compound  space group  system  functional  result
Au3La3Sb4  #220  -  r2SCAN+rVV10  ΔH_f -1.09 eV atom⁻¹
Cu4Pb9Se9S2  #12  -  r2SCAN with the gap of HSE06, with independent particles  imaginary refractive index k of the film at 365 nm 2.82; Re(ñ) of the film at 365 nm 4.41
pyrite-type germanium dioxide(110) slab  -  -  DFT-r2SCAN  surface energy σ 1.06 J m⁻²
TiMgSb2O8  #71  -  DFT-r2SCAN  volume 11.1 A^3/atom
SnZn3Cu4  #229  -  DFT-r2SCAN  magnetic moment per atom 0.00 μB per atom
Sn3ZnO6  #206  -  DFT-r2SCAN  width of the transparency window above the lowest plasmon 0.48 eV; width of the hyperbolic energy window 0.00 eV; chroma C* 12; L* colour parameter 41; a* -11; CIELAB b* 4
Ga5Mg5SrBa4Na5Se20  #1  -  DFT-r2SCAN  magnetic moment per atom 0.00 μB per atom
Hg3Sr3Sb4  #220  temperature: 300  DFT-r2SCAN  r2SCAN-BTE phonon thermal conductivity at 300 K, maximised over all directions 0.46 W m-1 K-1; isotopically pure average lattice thermal conductivity at 300 K (r2SCAN, BTE) 0.47 W m-1 K-1; τ_4ph⁻¹/τ_tot⁻¹ for heat-carrying modes (r2SCAN-BTE, T = 300 K) 19.2 %; MFP below which phonons contribute 50% of κ_lat at 300 K (r²SCAN, BTE) 15.7 nm; lattice thermal conductivity along the a axis at 300 K from the Boltzmann transport equation with r2SCAN 0.46 W m-1 K-1; r2SCAN lattice thermal conductivity κ_L in the b direction at 300 K from the phonon Boltzmann equation 0.46 W m-1 K-1
BiSbSe3  #160  carriers: holes, per-atom: 0.1  DFT-r2SCAN  r2SCAN-calculated critical temperature for superconductivity at a hole doping level of 0.1 per atom 6.1 K; r2SCAN-based critical temperature for superconductivity in anisotropic theory under p-type doping of 0.1 holes per atom 6.2 K; EPC constant λ at a p-type doping level of 0.1 holes/atom (r2SCAN) 0.95; logarithmic average phonon frequency ω_log at 0.1 holes per atom in r2SCAN 8.2 meV
D024 Pt3Zr(10-10) slab  -  -  r2SCAN+rVV10  surface energy σ 2.50 J m⁻²
AlTaO4  Cmmm  -  DFT-r2SCAN  optical permittivity ε_opt 4.27; frequency of the softest optical mode at the Brillouin-zone center 101 1/cm; maximum zone-center phonon frequency with LO-TO splitting 859 1/cm; frequency of the softest polar mode 101 1/cm; static birefringence Δn(0) 5.61
Ga2Al4O9  P-3c1  -  DFT-HSE06  theoretical smallest valence-to-conduction band separation at the same k-point 6.67 eV; bandgap calculated with spin–orbit coupling (SOC) 6.62 eV
ZnGaGeN3  P21  -  DFT-r2SCAN  magnetic moment per atom 0.00 μB per atom
TbCu4Au  F-43m  -  DFT-r2SCAN  ratio of the second-largest to the largest principal plasma energy 1; solar absorptivity of a planar surface 39 %; visible light transmission (VLT) at 10 nm film thickness 23 %; quasi-static Q_LSPR (−ε_1/ε_2) at 633 nm 0.00; spectral reflectance at 633 nm 39 %; reflectance contrast between polarisations at 633 nm 0 points
Al2Zn2Y3Ge4As  #160  -  DFT-r2SCAN  mass density 5.35 g/cm^3; energy relative to competing phases 0 meV atom⁻¹; cohesion energy 4.14 eV atom⁻¹; Fermi-level density of states 0.13 per eV per atom
MgBeSe2  P3m1  -  r2SCAN+rVV10  mass density 4.05 g/cm^3; energy relative to competing phases 160 meV atom⁻¹; cohesion energy 3.83 eV atom⁻¹